methylated amorphous SiO2 (a model of SiOCH), with 2.8 Si-CH3 and 1.4 OH per nm², reaction O-H* + HfI4 → O-HfI3* + HI, 1.45 nm² cell, gas at 10 Pa
functional: transition-state theory on optB88-vdW//r²SCAN+rVV10
remark: not checked against measurements; one patch of a glass that a learned potential made; the slab may have a lower form
Ea,des of the gaseous product at 250 °C (Arrhenius): 0.39 eV
log10 of the desorption rate constant of the gaseous product in s⁻¹ at 250 °C: 10.1

amorphous Si3N4 surface with 4.3 NH2 nm⁻² and 4.3 NH nm⁻², reaction N-H* + Ru(EtCp)2 → N-Ru(EtCp)* + EtCpH (Ru(EtCp)2 = bis(ethylcyclopentadienyl)ruthenium) at a full inhibitor layer of acetic acid (bound by AcOH + NH2* → C2H3O2* + NH3; 4.3 per nm²), less one molecule per cell,, 1.16 nm² cell, gas at 10 Pa
functional: transition-state theory on r²SCAN+rVV10
remark: not checked against measurements; its edge-sharing tetrahedra may be unusually reactive; one patch of a glass that a learned potential made; the separated products may be too high; the slab has a lower form; with estimated vibrations
Ea,des of the gaseous product at 250 °C (Arrhenius): 1.23 eV
log10 of the prefactor of desorption of the gaseous product in s⁻¹ at 250 °C: 18.4
log10 of the desorption rate constant of the gaseous product in s⁻¹ at 250 °C: 6.5

amorphous HfO2 with 6.7 OH per nm², reaction C6H5S* + H2O → PhSH + OH* at a full inhibitor layer of benzenethiol (bound by PhSH + OH* → C6H5S* + H2O; 4.2 per nm²), 1.19 nm² cell, gas at 10 Pa
functional: transition-state theory on r²SCAN+rVV10
remark: this method missed its lab check on layers' densities and losses; one patch of a glass that a learned potential made; with estimated vibrations
Ea,des of the gaseous product at 250 °C (Arrhenius): 0.68 eV
log10 of the prefactor of desorption of the gaseous product in s⁻¹ at 250 °C: 16.9
log10 of the desorption rate constant of the gaseous product in s⁻¹ at 250 °C: 10.4

amorphous Al2O3 surface bearing 7.2 OH groups per nm², reaction OH* + EtOH → OEt* + H2O (EtOH = ethanol), 1.11 nm² cell, gas at 10 Pa
functional: transition-state theory on optB88-vdW//r²SCAN+rVV10
remark: not checked against measurements; one patch of a glass that a learned potential made; the slab has a lower form
Ea,des of the gaseous product at 250 °C (Arrhenius): 0.34 eV
log10 of the desorption rate constant of the gaseous product in s⁻¹ at 250 °C: 13.0